VCo₃S₄ (vanadium cobalt sulfide) (P4̄3m, cubic)
functional: PBEsol+DMFT
maximum PM-phase persistent d-shell moment: 0.468 μ_B
largest instantaneous d-shell magnetic moment: 1.781 μ_B
quasiparticle mass enhancement: 1.725